Simulation summary

Q: What does r2SCAN+rVV10 give for ZnCO₃(101̄4) [R3̄c]/La₂Pd₂O₅(111) [P4₂/m]?
A: The ideal work of separation (W_sep) is 1.29 J/m², the shortest interfacial contact distance is 1.99 Å and the dipole-induced potential shift at the interface is 0.936 eV.

Q: What does r2SCAN+rVV10 give for La₂TiO₅(100) [Pnma]/BaTiO₃(100) [P4mm], coincidence cell 3?
A: The ideal work of separation (W_sep) is 2.26 J/m², the shortest interfacial contact distance is 1.75 Å and the dipole-induced potential shift at the interface is 0.0149 eV.

Task: estimate the r2SCAN+rVV10 result for Zr₃GeO₈(001) [I4̄2m]/ZrO₂(001) [P4₂/nmc].
Answer: ideal work of separation (W_sep) 3.33 J/m², shortest interfacial contact distance 2.13 Å and dipole-induced potential shift at the interface -0.209 eV

Q: What does r2SCAN+rVV10 give for YMg(100) [Pm3̄m]/TaN(100) [Fm3̄m]?
A: The ideal work of separation (W_sep) is 2.39 J/m², the shortest interfacial contact distance is 2.23 Å and the contact potential difference Φ(YMg) − Φ(TaN) is -0.0703 eV.

Task: estimate the r2SCAN+rVV10 result for Pm-3m TiRe(100) on P-4m2 AlInP2(100) [zincblende (110)] (remark: this method failed a lab check: work of separation).
Answer: ideal work of separation (W_sep) 3.94 J/m²

Task: estimate the r2SCAN with HSE06 band edges result for GaTa/a-ZrO₂ (remark: a learned potential made the glass; doubtful).
Answer: p-type Schottky barrier height 3.86 eV

Q: What does DFT-r2SCAN give for BaAs₂P (space group C2/m, #12)?
A: The incompressibility is 42 GPa.

Task: estimate the r2SCAN+rVV10 with HSE06 band edges result for TaBO₄(100) [I4₁/amd]/HfO₂(111) [Fm3̄m].
Answer: hole barrier from TaBO₄ into HfO₂ 0.0810 eV and electron barrier from HfO₂ into TaBO₄ -0.0580 eV